DFT results

r²SCAN+rVV10 with HSE06 band edges run on fcc Cu(110) on top of trigonal CaZn2As2(0001) (remark: this method failed a lab check: a barrier's change between two metals on one substrate) finished: electron barrier = 0.87 eV, hole barrier = 0.35 eV
hybrid DFT (HSE06) run on Au(001)/β-Ga2O3(100) contact with Pt substituted for Au at the interface, 2.83×10¹⁴ per cm² (remark: an idealized interface; the same calculation in r2SCAN failed its lab check on Si and Ge) finished: electron barrier = 0.47 eV, hole barrier = 3.71 eV
DFT (r2SCAN) run on ZrO2 covered by Os3Ta (remark: a learned potential made the glass) finished: work function of the parted electrode = 4.486 eV, unrelaxed work of separation = 3.298 J/m²
r²SCAN+rVV10 run on tetragonal TiAl(101) on a triclinic In4Sn3O12(001) substrate finished: shortest distance across = 1.75 Å, interface dipole = -0.42 eV